Q: What does r2SCAN+rVV10 give for B2 KCl in Pm-3m?
A: The density is 2.38 g/cc, the E_compound − E_competing phases is 30 meV atom⁻¹ and the cohesive energy per atom is 3.38 eV/atom.
In the lab, KCl (Fm-3m) shows a density of 1.984 g/cm³ (single crystal, 293 K) and a cohesive energy of 3.24 eV per atom.

Q: What does DFT (r2SCAN) give for LiFe₆PdN₂ in #123?
A: The density is 7.13 g/cc, the E_compound − E_competing phases is 40 meV atom⁻¹, the cohesive energy per atom is 4.49 eV/atom and the density of states at the Fermi energy is 0.40 per eV per atom.

Task: estimate the r2SCAN+rVV10 result for (H₃O)₂KAl₃F₁₂ in #166.
Answer: formation enthalpy -2.77 eV/atom

Task: estimate the DFT (r2SCAN) result for KN₂ in #139 (remark: the magnetic order is undecided).
Answer: largest local moment 0.08 μ_B, saturation magnetization 0.12 T, magnitude of the spin polarization at the Fermi level 40 % and energy gain of the FM state over the most stable alternative spin configuration 2.1 meV per magnetic atom